{"compound": "monoclinic Ag2GaBSe2S2", "space_group": "No. 5", "method": "r2SCAN", "formation energy from the elements [eV per atom]": -0.42}
{"compound": "hexagonal ordered Mg2PtIn0.5Al0.5", "space_group": "No. 187", "method": "HSE06", "formation energy from the elements [eV per atom]": -0.70}
{"compound": "trigonal Li3AgAu2At6", "space_group": "No. 157", "method": "PBEsol", "formation energy from the elements [eV per atom]": -0.57}
{"compound": "cubic KVCl6", "space_group": "No. 216", "method": "vdW-DF3-opt1", "formation energy from the elements [eV per atom]": -1.44}
{"compound": "tetragonal MgAg2SiS4", "space_group": "No. 111", "method": "r2SCAN", "formation energy from the elements [eV per atom]": -0.76}
{"compound": "InAl3P2As2", "space_group": "Cm", "method": "PBEsol", "formation energy from the elements [eV per atom]": -0.42}
{"compound": "triclinic MnTiF6", "space_group": "No. 2", "method": "vdW-DF2", "remark": "doubtful: it includes the strain energy of another functional's geometry", "formation energy from the elements [eV per atom]": -3.29}
{"compound": "Al2Ga2P2AsSb", "space_group": "Pmm2", "method": "r2SCAN", "formation energy from the elements [eV per atom]": -0.47}
{"compound": "HfV3B8", "space_group": "P6/mmm", "method": "PET-OMat-S (machine-learned potential)", "formation energy from the elements [eV per atom]": -0.78}
{"compound": "cubic V3PtN", "space_group": "No. 221", "method": "r2SCAN", "formation energy from the elements [eV per atom]": -0.90}
{"compound": "Al2STe2", "space_group": "I41md", "method": "LDA", "formation energy from the elements [eV per atom]": -0.57}
{"compound": "rhombohedral Sn4Ge3PbSi2", "space_group": "No. 160", "method": "vdW-DF3-opt1", "remark": "doubtful: it includes the strain energy of another functional's geometry", "formation energy from the elements [eV per atom]": 0.18}